{"formula": "dissociative ionization of gaseous C3F6 by electron impact to give C2F3 + CF3⁺ + 2 e⁻", "case": "parent molecule: hexafluoropropene", "xc": "PBE0-D3(BJ)//ωB97X-D3(BJ)", "thermodynamic threshold (T = 0 K) [eV]": 13.59}
{"formula": "W(CO)* on Si-terminated t-WSi2(112)", "xc": "RPBE//rev-vdW-DF2", "remark": "the same calculation in rev-vdW-DF2 missed its lab check", "formation energy taking W(s), CH4(g), H2O(g) and H2(g) as the reference states [eV]": 2.15}
{"formula": "a bilayer of α-In2Se3-type Ga2S3 (fourfold side up) on α-In2Se3-type Ga2S3 (fourfold side down) in AbBcA BcAaB stacking", "case": "sites lettered from the bottom, anions in capitals", "xc": "rev-vdW-DF2 with spin-orbit coupling", "remark": "not checked against measurements", "top of the valence band at 0.33 of the distance from Γ to M referred to the vacuum level above [eV]": -5.523, "fraction of the VBM probability density in layer 1 from the bottom [%]": 50, "fraction of the VBM probability density in layer 2 from the bottom [%]": 50, "zone-center conduction-band minimum (CBM) measured from the upper-surface vacuum level [eV]": -3.987, "CBM weight on layer 1 from the bottom [%]": 50, "CBM weight on layer 2 from the bottom [%]": 50}
{"formula": "clean monoclinic HfO2(-111)", "case": "reaction SiMe3(NMe2) → SiMe3* + NMe2* (dissociative adsorption), periodic surface cell, 1.31 nm²", "xc": "r2SCAN+rVV10", "remark": "this method missed its lab check on barriers", "energy barrier measured from the adsorbed state [eV]": 0.44, "TS energy vs. separated reactants [eV]": -0.97, "reverse barrier [eV]": 0.52, "max(E_j − E_i) over all states i and later states j of the reaction path [eV]": 0.44}
{"formula": "clean AlN(10-10) surface", "case": "Mo atom (in ClMoO2; bonded to 2 O and Cl, and to N of the surface) of the adsorbed product of the step MoO2Cl2 → MoO2Cl* + Cl*, adsorbate coverage of 1.08 per nm²", "xc": "r2SCAN+rVV10", "remark": "the product may have lower forms", "minimum Mo–O bond length [angstrom]": 1.67, "longest Mo–O bond [angstrom]": 1.83, "d(Mo–Cl) [angstrom]": 2.28, "Mo–N bond length to the surface [angstrom]": 1.83, "height relative to the topmost heavy atom of the surface before adsorption [angstrom]": 1.9}
{"formula": "interstitial O in amorphous InGaZnO4", "case": "at a site where it rests at charge 0 as a peroxide ion, with O bonded to Ga at 1.91 Å, In at 2.63 Å, and O bonded to In at 2.17 Å, In at 2.24 Å", "xc": "r2SCAN", "remark": "a learned potential made the glass; not checked against measurements, and a related check on crystals missed; a single hole may be bound too weakly; one site in one model; includes a lasting rearrangement of the glass; a lower form of another sort isn't counted", "(1−/0) charge transition level below the CBM [eV]": 0.36, "(2−/1−) charge transition level below the CBM [eV]": 1.23, "(1−/0) charge transition level above the VBM [eV]": 0.93, "(2−/1−) charge transition level above the VBM [eV]": 0.06}
{"formula": "hydroxylated hexagonal La2O3(0001) (10.0 OH/nm²)", "case": "inhibitor layer of aniline (bound by aniline + OH* → C6H6N* + H2O), simulation cell cross-section 1.20 nm²", "xc": "ωB97M-V//r2SCAN+rVV10", "remark": "r2SCAN+rVV10 missed its lab check on layers' densities and losses; sensitive to the site; the full layer is unfavourable at 200 °C and 100 Pa; the slab has a lower form", "saturation density of molecules, until sites are exhausted or further molecules bind over 0.6 eV more weakly than the first [molecules per nm²]": 3.3}
{"formula": "monoanion [TiF2(OH)3(H2O)]⁻ in water solution", "case": "S = 0 state in a distorted octahedral environment", "xc": "B3LYP-D4/C-PCM with no outer waters", "smallest bond length between Ti and F [angstrom]": 1.890, "Ti–F bond length (max) [angstrom]": 1.901, "shortest Ti–O(hydroxide) distance [angstrom]": 1.858, "Ti–OH bond length (max) [angstrom]": 1.906, "Ti–O(H2O) bond length [angstrom]": 2.483}
{"formula": "H-containing amorphous SiBCN (8 at.% H, simulated as Si28B24N54C8H10)", "case": "reaction Si-C + H2 → Si-H + H-C of one molecule with one Si-C bond, TS structure, single representative site, starting from Si-C length 1.96 Å, attacked Si coordination 3 N + 1 C, leaving C coordination 1 B + 3 Si, angles at C of 80, 108 and 134 deg to the bond", "xc": "r2SCAN+rVV10", "remark": "the glass is a bond-switching model; other bonds change too", "atoms-in-molecules (AIM) charge on the Si undergoing attack [e]": 3.01, "AIM charge on the departing carbon atom [e]": -2.50, "q_Bader(attacking H of the molecule) [e]": -0.37, "net Bader charge on the transferring H [e]": 0.08}
{"formula": "amorphous Ga2O3 (a-Ga2O3)", "case": "Ga atom (bonded to 5 O; 3.35 Å from the defect) at an O vacancy holding one H (charge -1; as H on metal; the missing O was bonded to 3 Ga; nearest metals Ga at 1.7 Å, Ga at 1.9 Å, Ga at 2.2 Å, Ga at 2.7 Å and Ga at 3.2 Å)", "xc": "r2SCAN", "remark": "such values missed their lab check; a learned potential made the glass; metals trap two of the electrons, and in HSE06 such forms are almost never as stable as charge +1", "⁷¹Ga C_Q [MHz]": 25.5, "electric-field-gradient (EFG) asymmetry η": 0.44}
{"formula": "amorphous SiO_x network with stoichiometry x = 1.5 (represented by Si44O66)", "case": "reaction Si-O + H2O → Si-OH + H-O of one molecule with one Si-O bond, attack on Si bonded to 4 O, cleaving one typical 1.63 Å bond to O that bridges 2 Si at 156°", "xc": "transition-state theory on r2SCAN+rVV10", "remark": "not checked against measurements; the glass is a bond-switching model; no tunnelling or back reaction", "base-10 logarithm of the ZPE-inclusive rate prefactor in s⁻¹ at 900 °C": 11.6}
{"formula": "α-quartz SiO2(0001) with 9.7 geminal silanols per nm², after adsorbing 4.2 HF per nm²", "case": "1.44 nm² cell", "xc": "r2SCAN+rVV10", "remark": "a rebuilt layer, which a real surface needn't reach", "ΔE_vac vs. the unmodified surface (referenced to the potential deep in the slab) [eV]": -0.49}
{"formula": "amorphous In-Ga-Zn oxide (In:Ga:Zn = 1:1:2)", "case": "O atom (bonded to 2 In and 1 Zn; to 2 In and 2 Zn without the defect; 3.03 Å from the defect) at interstitial H (charge -1; as a hydroxyl; nearest metals In at 2.5 Å, In at 2.6 Å, In at 2.8 Å, Zn at 2.8 Å and Ga at 3.0 Å)", "xc": "LAK on r2SCAN geometries", "remark": "such values missed their lab check; a learned potential made the glass; metals trap two of the electrons, and in HSE06 such forms are almost never as stable as charge +1; includes a lasting rearrangement of the glass; the sign means little, as η is near 1", "NQCC C_Q for ¹⁷O [MHz]": -1.87}
{"formula": "Ru (elemental ruthenium)", "sg": "P6_3/mmc, #194", "case": "O atoms dispersed at random in the lattice interstices, c = 6.2/100 per lattice site", "xc": "PBEsol", "density ρ [g/cc]": 12.2, "volume change relative to the perfect crystal with the same number of lattice sites (uncertainty at least 0.5 percentage points) [%]": 4.8}
{"formula": "a Si dangling bond (backed by three C) near the interface of Al2O3 on 4H-SiC(0001)", "case": "0.9 Å into the 4H-SiC from interface 1, the Si face, (0001), of 4H-SiC against Al2O3", "xc": "HSE06", "remark": "one site in one model; this method failed its lab check", "vertical charge transition level (charge 0 to -1) above the valence-band maximum of 4H-SiC [eV]": 3.29, "E(q = -1, geometry of q = 0) − E(q = -1, relaxed geometry) [eV]": 0.77, "vertical charge transition level (charge -1 to 0) above the valence-band maximum of 4H-SiC [eV]": 1.49, "E(q = 0, geometry of q = -1) − E(q = 0, relaxed geometry) [eV]": 1.03, "ΔQ (0/-1) [amu^½ Å]": 2.3}
{"formula": "gas-phase dissociative electron attachment e⁻ + MoO(NMe2)2 → MoO(NMe2) + NMe2⁻", "xc": "PBE0-D3(BJ)//ωB97X-D3(BJ)", "remark": "not checked against measurements", "thermodynamic threshold (T = 0 K) [eV]": 2.66}
{"formula": "RhCl(PF3)2* + Al* → Rh(PF3)2* + AlCl* on Rh(111)", "xc": "r2SCAN+rVV10//rev-vdW-DF2", "remark": "this method puts whole depositions too far uphill; the slab's lower magnetic state isn't used", "ΔE_rxn (species adsorbed separately) [eV]": -0.47}
{"formula": "gaseous ZrHCl", "case": "name: chlorohydridozirconium", "xc": "binary-encounter-Bethe (BEB) theory on Hartree-Fock orbitals with an ωB97M-V threshold", "remark": "not checked against measurements; Hartree-Fock's electronic state may differ from DFT's", "electron-impact ionization rate constant (Maxwellian EEDF, T_e = 2 eV) [m³/s]": 7.7e-16, "electron-impact ionization rate constant (Maxwellian EEDF, T_e = 3 eV) [m³/s]": 4.2e-15, "electron-impact ionization rate constant (Maxwellian EEDF, T_e = 5 eV) [m³/s]": 2e-14, "electron-impact ionization rate constant (Maxwellian EEDF, T_e = 10 eV) [m³/s]": 8.2e-14}
{"formula": "amorphous In-Ga-Zn-O (In:Ga:Zn = 2:1:2)", "case": "Ga atom (with a share of the trapped electrons; neighbours O at 1.86, 1.90, 1.91 and 1.99 Å; nearest metal In at 2.65 Å; 2.7 Å from the defect) at interstitial H (charge -1; as a hydroxyl; nearest metals Zn at 2.3 Å, In at 2.5 Å, Zn at 2.5 Å, In at 2.6 Å and Ga at 2.7 Å)", "xc": "LAK on r2SCAN geometries", "remark": "such values missed their lab check; a learned potential made the glass; it may ionize in a larger cell; metals trap two of the electrons, and in HSE06 such forms are almost never as stable as charge +1; includes a lasting rearrangement of the glass", "⁷¹Ga C_Q [MHz]": -8.6, "electric-field-gradient (EFG) asymmetry η": 0.82}
{"formula": "otherwise bare NiSi(010) slab (Pnma, with b the smallest lattice parameter) carrying 7.1 F adatoms per nm²", "case": "1.13 nm^2 surface supercell", "xc": "r2SCAN+rVV10", "remark": "a rebuilt layer, which a real surface needn't reach; the starting surface has a lower form", "average Bader charge on added F atoms coordinated to 1 Si [e]": -0.87, "mean F-Si bond distance for added F coordinated to 1 Si [angstrom]": 1.596}
{"formula": "bare a-Al2O3", "case": "tetrakis(ethylmethylamido)hafnium adsorbed, simulation cell cross-section 1.11 nm²", "xc": "rev-vdW-DF2//r2SCAN+rVV10", "remark": "this method missed its lab check on desorption; crowded by its periodic images; includes a rearrangement of the surface; one patch of a glass that a learned potential made", "molecular adsorption energy (negative if bound) [eV]": -4.11}
{"formula": "Pca2₁ Hf0.5Zr0.5O2 with 12.5% Ti on the cation sites", "case": "0 GPa, one Hf14Zr14Ti4O64 quasirandom supercell, spatially uniform +P to −P switching, tetragonal pathway", "xc": "PBEsol", "remark": "the same calculation in r2SCAN+rVV10 missed its lab check; the tetragonal structure is distorted; real films switch at far lower fields", "intrinsic switching field from the maximum slope of the energy path, forward [MV/cm]": 8.7, "intrinsic switching field from the maximum slope of the energy path, backward [MV/cm]": 12.5}
{"formula": "ion-pair production in the gas phase (e + PH2Br → PHBr⁺ + H⁻ + e)", "xc": "r2SCAN-D4//ωB97X-D3(BJ)", "remark": "not checked against measurements", "thermodynamic threshold (T = 0 K) [eV]": 11.52}
{"formula": "reaction Mo(N(CH3)2)2* → Mo(CH3NCH2)(N(CH3)2)* + H* on Si-terminated hexagonal MoSi2(10-11)", "xc": "harmonic transition-state theory on rev-vdW-DF2", "remark": "this method missed its lab check on barriers; the barrier may be too low, as DFT didn't follow the whole path", "log10 k_fwd (s⁻¹) at 200 °C": 5.0, "log10 k_fwd (s⁻¹) at 300 °C": 6.4, "log10 k_fwd (s⁻¹) at 400 °C": 7.5, "lg(k_rev/s⁻¹) at 300 °C, site-normalised, unit coverages": 5.2}
{"formula": "C2H5 adsorbed on Si-terminated ZrSi2(021) (axes c < a < b)", "xc": "optB88-vdW//rev-vdW-DF2", "remark": "the same calculation in rev-vdW-DF2 missed its lab check", "formation energy (reference species: CH4(g), H2(g)) [eV]": 0.27}
{"formula": "gaseous RuMe3", "case": "name: trimethylruthenium", "xc": "ωB97M-V//ωB97X-D3(BJ)", "energy change of the cation on relaxation from the neutral geometry [eV]": -0.12, "energy of the relaxed anion relative to the anion at the neutral geometry [eV]": -0.04}
{"formula": "tetragonal polymorph of Hf0.5Zr0.5O2 (P42/nmc)", "case": "film constrained in plane to the (011) net of the polar phase, biaxially strained by -3%, own lowest-energy orientation, alloy modeled by one Hf16Zr16O64 SQS", "xc": "r2SCAN+rVV10", "remark": "the tetragonal cell is distorted, and is tetragonal only on average", "cell volume per cation [Å³]": 34.84, "mean of the two in-plane normal stresses (positive in tension) [GPa]": 0.6}
{"formula": "amorphous In-Ga-Zn oxide (In:Ga:Zn = 2:1:3)", "case": "In atom (bonded to 5 O; 3.22 Å from the defect) at an O vacancy (charge 0; the missing O was bonded to 1 In, 2 Ga and 1 Zn; nearest metals Ga at 1.5 Å, In at 1.9 Å, Zn at 2.0 Å, Ga at 2.4 Å and In at 3.2 Å)", "xc": "r2SCAN", "remark": "such values missed their lab check, which had only other elements; a learned potential made the glass", "indium-115 quadrupolar coupling C_Q [MHz]": -274, "electric-field-gradient (EFG) asymmetry η": 0.68}
{"formula": "2×1-reconstructed Si(100) slab with both atoms of every dimer singly H-terminated", "case": "C atom (in C5H13AlO; bonded to H, O and 2 C) of reacted AlMe2(OiPr) (inserted into a surface Si-Si bond), adsorbate coverage of 0.85 per nm²", "xc": "r2SCAN ΔSCF on r2SCAN+rVV10 geometries", "remark": "not checked against measurements; other products may be lower; less sure, as electrons probably drifted into a level that the hole pulls down", "E_B(C 1s) − E_B(C 1s of C bonded to H, O and 2 C in gaseous AlMe2(OiPr)) [eV]": -0.08, "final-state (screening) part of the C 1s shift (relative to C bonded to H, O and 2 C in gaseous AlMe2(OiPr)) [eV]": -1.58}
{"formula": "amorphous In-Ga-Zn-O (In:Ga:Zn = 5:1:3)", "case": "In atom (neighbours O at 2.06, 2.11, 2.13, 2.14 and 2.33 Å; nearest metal In at 3.16 Å; 5.13 Å from the defect) at an O vacancy (charge +1; the missing O was bonded to 1 Ga and 2 Zn; nearest metals Ga at 1.8 Å, Zn at 2.0 Å, Zn at 2.2 Å, In at 2.9 Å and Ga at 3.4 Å)", "xc": "HSE06 on r2SCAN geometries", "remark": "a learned potential made the glass; this form is never the stable one in HSE06", "s-orbital spin population in the atom's PAW sphere [electrons]": 0.002, "p component of the local spin magnetization in the PAW sphere [electrons]": 0.001, "l = 2 spin population in the atom's PAW augmentation sphere [electrons]": 0.001}
{"formula": "amorphous In2O3 (a-In2O3)", "case": "In atom (bonded to 5 O; 3.73 Å from the defect) at an O vacancy holding two H (charge +2; as one H on metal and a hydroxyl; the missing O was bonded to 4 In; nearest metals In at 2.0 Å, In at 2.3 Å, In at 2.4 Å, In at 3.0 Å and In at 3.7 Å)", "xc": "HSE06 on r2SCAN geometries", "remark": "such values missed their lab check, which had only other elements; a learned potential made the glass; the sign means little, as η is near 1", "indium-115 quadrupolar coupling C_Q [MHz]": 247}
{"formula": "interstitial H at the coincidence interface of B20 CoSi(001) with bcc Ta(110)", "case": "1 solute per 1.15 nm², 6:15 surface unit cell match, twist angle 1°, Ta strain 2.7% and -3.2%", "xc": "r2SCAN", "remark": "this method missed its lab check; an idealized interface, with no sites tried inside the Ta; the host has moments that may be an artifact; the interface was relaxed in a higher electronic state; the conductor would break within itself first", "Rice-Wang embrittlement energy per solute atom, signed negative for embrittlers and positive for cohesion enhancers, solute ending up on the CoSi fracture surface [eV]": 0.08, "change in work of separation per unit area, solute on the CoSi fracture surface [J m-2]": 0.01}